First-principles data

With DFT (r2SCAN), we obtain for ZrN (space group Fm-3m) (under a constant hydrostatic pressure of 8 GPa, in shear on (110) along [1-10], other stresses relaxed, stress and strain counted from the hydrostatic state) (remark: past the first instability in r2SCAN) a separation of the zirconium–nitrogen neighbours most extended by the load when sheared to 14% strain of 2.470 Å, a separation of the zirconium–nitrogen neighbours most extended by the load when sheared to 17.5% strain of 2.532 Å, a separation of the zirconium–nitrogen neighbours most extended by the load when sheared to 21% strain of 2.596 Å and a separation of the zirconium–nitrogen neighbours most extended by the load when sheared to 24.5% strain of 2.661 Å.